Simulation summary

| crystal | symmetry | method | remark | energy of formation [eV per atom] | lab value |
|---|---|---|---|---|---|
| Cu7Zn | P2/m | AM05 | - | -0.04 | - |
| ordered Cd0.5Zn0.5O | P-4m2 | GGA-PBEsol | - | -1.23 | - |
| CuCo2 | I4/mcm | LDA | doubtful: it includes the strain energy of another functional's geometry | 0.48 | - |
| PdNi | Pm-3m | GGA-PBE | - | 0.07 | - |
| RhMnMg4 | P6222 | GGA-PBE | - | -0.11 | - |
| CuAg5Sb2 | Pm | PBE+D3(BJ) | - | 0.08 | - |
| Pb2IrMnY2 | P-4m2 | PET-OMat-S (machine-learned potential) | - | -0.33 | - |
| Ca2TiNbSe6 | P-3m1 | LDA | - | -1.16 | - |
| W2Mo2SeSTe6 | Pm | LDA | doubtful: it includes the strain energy of another functional's geometry | -0.34 | - |
| Al2V3Ti3C4 | P3m1 | r²SCAN | - | -0.79 | - |
| Sn3CuAu2 | Cmc21 | PET-OMAD-S (machine-learned potential) | - | -0.15 | - |
| Pb3SSeTe | P3m1 | GGA-PBEsol | - | -0.48 | - |
| ordered Sc0.5Ga0.5N | C2/m | PET-OMAD-S (machine-learned potential) | - | -1.11 | - |
| Sn2ZrS3Se3 | P3m1 | rev-vdW-DF2 | - | -0.80 | - |
| ordered Cd0.2Zn0.8S | R3m | r²SCAN | - | -0.92 | - |
| CuSnPF | P4/mmm | GGA-PBEsol | - | -0.68 | - |
| Mo3O | P-31c | GGA-PBEsol | - | -0.33 | - |
| anti-K2NiF4-type Sr4Sb2O | - | MACE-MPA-0+D3(BJ) (machine-learned potential) | - | -1.68 | - |
| AlGa2N3 | Cm | PET-OMat-S (machine-learned potential) | - | -0.82 | - |
| NiPdGe2 | Pmn21 | GGA-PBE | - | -0.34 | - |
| Na4Cr4PAs3 | Pmm2 | LDA | doubtful: it includes the strain energy of another functional's geometry | -0.20 | - |
| SnHfSe4 | P-4m2 | GGA-PBEsol | - | -0.63 | - |
| ordered Mg0.375Cd0.625S0.875Se0.125 | P3m1 | optB88-vdW | doubtful: it includes the strain energy of another functional's geometry | -1.05 | - |
| Al6Mg4O12S | I-43m | GGA-PBE | - | -2.84 | - |
| Sn2CuAg5 | Pmm2 | PW91 | - | 0.03 | - |
| Zr2VY | P3m1 | MACE-MPA-0 (machine-learned potential) | - | 0.28 | - |
| NaSb | F-43m | MS2 | doubtful: it includes the strain energy of another functional's geometry | 0.75 | NaSb (P21/c): formation enthalpy = -66.2 kJ/mol, or -0.343 eV/atom |
| WTiHfSi6 | P2 | r²SCAN | - | -0.42 | - |
| In2CdGeO6 | P-6m2 | r²SCAN | - | -1.49 | - |
| Mg2Zn3O5 | R3m | PBEsol+D3(BJ) | doubtful: it includes the strain energy of another functional's geometry | -1.96 | - |
| cubic perovskite TiSrO3 | - | MACE-MPA-0 (machine-learned potential) | - | -3.30 | formation enthalpy = -398.9 kcal/mol, or -3.46 eV/atom |
| rh-In2O3 | - | GGA-PBE | doubtful: it includes the strain energy of another functional's geometry | -1.53 | formation enthalpy = -925.92 kJ/mol, or -1.9193 eV/atom (α, 298 K) |